Calculated properties

Crystal	Space group	Theory	Remark	Result
Cs3Sc2Te6Tm	C2/m, No. 12	r2SCAN+rVV10	4f levels left out	E_hull 4 meV atom⁻¹; density 5.44 g cm⁻³; DFT+SOC formation energy -1.518 eV atom⁻¹
MnNi2Pt	P4/mmm	r2SCAN	-	Mn 3d electron count per atom (filled states) 5.6; barycentre of the filled part of the Mn 3d band referenced to the Fermi energy -2.59 eV; Ni 3d electron count per atom (filled states) 8.8; barycentre of the filled part of the Ni 3d band referenced to the Fermi energy -1.92 eV; Pt 5d electron count per atom (filled states) 9.1; barycentre of the filled part of the Pt 5d band referenced to the Fermi energy -3.74 eV
MnSe4SnZn	Imma, No. 74	r2SCAN	-	net magnetization 0.00 μ_B/atom
CaNi2O5	Pmmn, No. 59	r2SCAN+U	-	elastic modulus c44 15.6 GPa; elastic modulus c55 25.9 GPa; elastic modulus c66 58.9 GPa
Ba2Ga3Rh	P6_3/mmc, No. 194	r2SCAN	-	absorption cross section per unit volume of a small sphere in water from 400 to 700 nm 19 μm²/μm³; absorption cross section per unit volume of a small sphere in water from 700 to 1350 nm 7.9 μm²/μm³
UHf2Se6	C2/m	r2SCAN+rVV10	-	net magnetization 0.22 μ_B/atom
RhSc3	Pnma, No. 62	r2SCAN	-	mean Bader basin volume V_Bader of Sc 16.1 Å³; mean Bader basin volume V_Bader of Rh 37.2 Å³
GeHfLa	I4/mmm, No. 139	r2SCAN	-	bare conduction-electron plasma energy E_p 2.90 eV; minimum principal-axis bare plasma energy ħω_p,min 1.74 eV; lowest volume plasmon energy E_p 14.21 eV; solar-weighted absorptance of an optically thick sample 52 %; luminous transmittance T_lum for a 10 nm thin film 29 %; hyperbolic bandwidth 0.00 eV